## diffusion of the substitutional S–V_Ru complex along the [1-10]-axis Σ3 (111) symmetric tilt grain boundary of RuAl (CsCl type)
DFT (PBEsol) results
remark: not checked against measurements; the defect's lowest form includes an antisite, and might come apart
segregation energy from the same defect in bulk RuAl (negative if bound): -1.38 eV